DFT results

HSE06 run on stannite copper magnesium tin selenide finished: calculated band-gap energy = 1.04 eV
r2SCAN run on orthorhombic RbNbTeO6 (space group Imma) finished: calculated band-gap energy = 3.08 eV